Computed values

formula & system & functional & remark & result \\
\hline
zinc-blende Si0.5Ge0.5 & point defect B_i, an ordered alloy, charge -1, Cs symmetry, local vibrational mode: the 4th highest of 5 found about its light atoms, in a phonon gap & r2SCAN meta-GGA & its lab check passed, but had no case like this; the defect has a further local mode, which wasn't calculated; may depend on the cell's size and k-points & harmonic frequency 275 cm^-1; harmonic vibrational frequency with the defect's ¹¹B replaced by ¹⁰B 277 cm^-1 \\
gas-phase reaction TiCp(NMe2)3 → TiCp(NMe2)2 + NMe2 & - & a collision-limit estimate on ωB97M(2)//PBE0-D3(BJ) & not checked against measurements & log10(k∞,max/s⁻¹) at 200 °C -11.8; log10(k∞,max/s⁻¹) at 300 °C -6.2; log10(k∞,max/s⁻¹) at 400 °C -2.4 \\
amorphous In-Ga-Zn oxide (In:Ga:Zn = 2:1:2) & O atom (bonded to 2 In and 2 Zn at 1.92 to 2.26 Å), defect-free, quenched sample 2 & r2SCAN with semicore states & such values missed their lab check; a learned potential made the glass & C_Q (e²qQ/h) of ¹⁷O 1.10 MHz \\
SiO2(101) (α-cristobalite, 4.9 single silanols/nm²) & band of the skeletal bend at C bonded to three C and N (mixed with the skeletal bend at Mo bonded to three N and O; rock of CH3 bonded to C; the 2nd highest in wavenumber of 3 such; one mode per cell) at the reacting site after the step O-H* + Mo(NtBu)2(NMe2)2 → O-Mo(NtBu)2(NMe2)* + HNMe2, 1.6 nm² cell & DFT (PBEsol) & not checked against measurements; the product may have lower forms; rough, from few k-points & IR intensity per cell summed over both in-plane directions 22 km/mol \\
clean (110) surface of tungsten & Mo(CO)6 adsorbed on a full inhibitor layer of 1,3-dimethylimidazol-2-ylidene (bound by IMe → C5H7N2* + ½ H2; 3.4 per nm²), 1.48 nm² cell & rev-vdW-DF2//r2SCAN+rVV10 & not checked against measurements & molecular adsorption energy (negative if bound) -0.45 eV \\
bare C54-TiSi2(001) & reaction Hf(NMe2)4 → Hf(NMe2)3* + NMe2* (Hf(NMe2)4 = tetrakis(dimethylamido)hafnium) at a full inhibitor layer of trimethoxy(propyl)silane (bound by Si(nPr)(OMe)3 → SiC5H13O2* + CH3O*; 1.3 per nm²), less one molecule per cell,, 1.57 nm² cell & r2SCAN+rVV10 & the slab has a lower form & Hf–N distance of the forming or breaking bond in the activated complex 3.05 angstrom; Hf–Si distance of the forming or breaking bond in the activated complex 2.59 angstrom; N–Si distance of the forming or breaking bond in the activated complex 3.47 angstrom \\
bare NiAl(110) surface & C atom (bonded to 2 O and C) of intact adsorbed EtCOOH, coverage 1.08 per nm² & r2SCAN on r2SCAN+rVV10 geometries & - & ground-state Bader charge of C 1.58 e; Bader charge of C with the core hole (hole charge included) 0.34 e; increase in the adsorbate's Bader electron population with the core hole (an overestimate of the charge transfer) 1.03 \\
CH2NH* dissociation to CHNH* + H* over the Ru/Si-terminated CsCl-type RuSi(110) slab & - & RPBE//rev-vdW-DF2 & not checked against measurements & ΔE_r (each adsorbed species calculated separately) 0.12 eV \\
p(2×2) asymmetric-dimer structure of clean Si(100) & (tert-butyl)phosphine adsorbed, 1.18 nm² cell & transition-state theory on r2SCAN+rVV10 & - & Arrhenius activation energy of molecular desorption at 250 °C 1.67 eV; log10 of the pre-exponential factor for molecular desorption in s⁻¹ at 250 °C 17.3; lg(k_des/s⁻¹), molecular desorption, T = 150 °C -2.6; lg(k_des/s⁻¹), molecular desorption, T = 250 °C 1.2; lg(k_des/s⁻¹), molecular desorption, T = 350 °C 3.7; lg(k_des/s⁻¹), molecular desorption, T = 450 °C 5.6 \\
bare α-Al2O3(0001) & ordered monolayer of the amine C18H39N (R-NH2 → RNH2*, R = octadecyl), 2.56 molecules per nm², 1 per cell & rev-vdW-DF2 & this kind of calculation missed its lab check; such changes were mostly too negative & work function change upon coating (vacuum level shift, no band bending) -1.72 eV \\
amorphous Ta2O5 with 4.7 OH per nm² & reaction O-H* + Mo(NtBu)2(NMe2)2 → O-Mo(NtBu)2(NMe2)* + HNMe2 (Mo(NtBu)2(NMe2)2 = bis(tert-butylimido)bis(dimethylamido)molybdenum), 1.27 nm² cell, gas at 10 Pa & transition-state theory on optB88-vdW//r2SCAN+rVV10 & not checked against measurements; a lower, reacted state exists; an upper limit; one patch of a glass that a learned potential made; the slab has a lower form & E_a,des of the gaseous product at 250 °C (Arrhenius) 0.91 eV; log10 of the desorption rate constant of the gaseous product in s⁻¹ at 250 °C 9.6 \\
otherwise clean (110)-oriented GaAs surface & reaction CH3* + H* → CH4(g) (recombinative desorption) at two top atoms that surface each other across a trough (Ga-CH3 and As-H), 1.35 nm² cell & transition-state theory on RPBE//r2SCAN+rVV10 & r2SCAN+rVV10 missed its lab check on barriers & log10[k(400 °C)/s⁻¹] 4.0; log10[k(550 °C)/s⁻¹] 5.6; log10[k(700 °C)/s⁻¹] 6.7 \\